Calculations on tetragonal Al$_{2}$MgGeN$_{4}$ in No. 121 with r²SCAN yield a mass density of 3.89 g/cc, an energy relative to competing phases of 38 meV/atom and a cohesive energy of 5.14 eV/atom.

With r²SCAN+rVV10, we obtain for orthorhombic Hf$_{6}$CsSi$_{6}$Sb$_{4}$Te$_{2}$ in No. 63 a mass density of 7.44 g/cc, an energy relative to competing phases of 65 meV/atom, a cohesive energy of 5.18 eV/atom and a D(E$_{F}$) of 0.27 per eV per atom.

Calculations on TaCu3Po3Se in Pma2 with r²SCAN yield a mass density of 8.35 g/cc, an energy relative to competing phases of 16 meV/atom and a cohesive energy of 3.78 eV/atom.

With r²SCAN, we obtain for orthorhombic AuFe$_{8}$B$_{8}$ in No. 71 a mass density of 8.23 g/cc, an energy relative to competing phases of 48 meV/atom, a cohesive energy of 5.51 eV/atom and a D(E$_{F}$) of 0.41 per eV per atom.

Calculations on Sr2NiF6 in P21/c with r²SCAN+U+rVV10 yield a mass density of 5.07 g/cc and an energy relative to competing phases of 8 meV/atom.

Calculations on rhombohedral Pt$_{6}$ThCs$_{8}$ in No. 148 with r²SCAN+rVV10 yield a mass density of 7.44 g/cc, an energy relative to competing phases of 168 meV/atom and a cohesive energy of 3.50 eV/atom.

Calculations on trigonal Ni$_{7}$La$_{2}$Ca$_{3}$ in No. 164 with r²SCAN+rVV10 yield a mass density of 5.02 g/cc, an energy relative to competing phases of 37 meV/atom, a cohesive energy of 4.28 eV/atom and a D(E$_{F}$) of 0.64 per eV per atom.

With LAK, we obtain for monoclinic Al$_{2}$Zn$_{11}$Mg$_{10}$Si$_{21}$P$_{44}$ in No. 5 a mass density of 2.76 g/cc and an energy relative to competing phases of 23 meV/atom.

With r²SCAN, we obtain for monoclinic Ta$_{7}$Sn$_{3}$O$_{20}$ in No. 15 a mass density of 8.22 g/cc, a cohesive energy of 6.80 eV/atom and a D(E$_{F}$) of 0.136 per eV per atom.

Calculations on tetragonal Au$_{5}$Cu$_{6}$Pd in No. 123 with r²SCAN yield a mass density of 14.25 g/cc, an energy relative to competing phases of 39 meV/atom, a cohesive energy of 3.76 eV/atom and a D(E$_{F}$) of 0.27 per eV per atom.

In the lab, Ta2AlC (P63/mmc) shows a density of 11.82 g/cm³. With r²SCAN, we obtain for Ta2AlC in R-3m a mass density of 11.11 g/cc, a cohesive energy of 7.30 eV/atom and a D(E$_{F}$) of 0.329 per eV per atom.

Calculations on Y16Ni15HfO56 in R-3m with r²SCAN+U yield a mass density of 5.86 g/cc and an energy relative to competing phases of 68 meV/atom.